Task: estimate the DFT-r2SCAN result for V4Mo3Ru (space group P4/mmm).
Answer: reflectivity at 450 nm 57 %, reflectivity at 550 nm 60 %, reflectivity at 633 nm 61 % and reflectivity at 650 nm 61 %

Q: What does r2SCAN+rVV10 give for C5H9N2O8Yb (space group C222_1, orthorhombic)?
A: The average N Bader charge is -1.35 e, the average H Bader charge is 0.28 e, the average Yb Bader charge is 2.30 e, the average C Bader charge is 1.64 e and the average O Bader charge is -1.29 e.

Task: estimate the DFT-r2SCAN result for RhPt3Si4 (space group Pm, monoclinic).
Answer: incompressibility 201 GPa

Task: estimate the DFT-r2SCAN result for CaPtAs (space group P-6m2, hexagonal).
Answer: 5d-projected electron count per Pt site in the occupied bands 9.2, centroid of the occupied Pt 5d PDOS (E_F = 0) -3.27 eV, 4s-projected electron count per As site in the occupied bands 1.7, centroid of the occupied As 4s PDOS (E_F = 0) -11.49 eV, 4p-projected electron count per As site in the occupied bands 4.1 and centroid of the occupied As 4p PDOS (E_F = 0) -3.43 eV

Task: estimate the r2SCAN+U result for RbNaPuF6 (space group P-31c, trigonal).
Answer: distance to the convex hull 81 meV atom⁻¹ and mass density 4.24 g/cm^3

Task: estimate the DFT-r2SCAN result for Sr4PdPt (space group I4_1/amd, tetragonal).
Answer: optical dielectric constant (real part, 633 nm) -12 and ε_2 at 633 nm 13

Task: estimate the DFT-r2SCAN result for Na3Y3(BO3)4 (space group P6_3mc, hexagonal).
Answer: average Bader volume per Na atom 8.8 Å3, average Bader volume per Y atom 11.9 Å3, average Bader volume per B atom 1.7 Å3 and average Bader volume per O atom 16.2 Å3

Task: estimate the DFT-r2SCAN result for Li2InAsS4 (space group Imma, orthorhombic).
Answer: nearest-neighbour bond length d(As–S) 2.59 Å, nearest-neighbour bond length d(In–S) 2.62 Å and nearest-neighbour bond length d(Li–S) 2.63 Å